Computed values

We ran PW91 on the SnSi₅ (0 1 0) surface [Imm2] (5.9-Å-thick slab passivated with hydrogen) (remark: doubtful: it includes the strain energy of another functional's geometry) and found that its surface formation energy with respect to the bulk and H₂ molecules is 0.120 J/m². We ran PBE on the MoP (112̄0) surface [P6̄m2] (11.3 Å thick layer) and found that its surface energy γ is 2.39 J/m².